When iron monosilicide (C2/m, #12) is calculated with HSE, the largest local spin magnetic moment μ_spin is 2.405 μB.
When chromite (FeCr2O4) (+2% biaxial strain in the (001) plane) is calculated with GGA-PBEsol, the largest local spin magnetic moment μ_spin is 3.050 μB, the total energy per atom referenced to zero strain is 6.164 meV atom⁻¹ and the average in-plane normal stress (+ tensile, − compressive) is 4.785 GPa.